{"formula": "Li2TbYTe4", "sg": "P2/m", "xc": "r2SCAN+rVV10", "shear modulus [GPa]": 24, "Young's modulus [GPa]": 60}
{"formula": "In₂LaNi₂", "sg": "C2/m", "xc": "r²SCAN", "formation energy [eV per atom]": -0.45}